Computed values

We ran DFT-PBE on orthorhombic ordered Ga0.25Sc0.75N (No. 25) (at 4 GPa) (remark: without LO-TO splitting) and found that its maximum zone-center phonon frequency (no LO-TO splitting) is 662 1/cm. When Cd3S2Se (I-4m2) is calculated with DFT (LDA), the bulk modulus K is 61 GPa.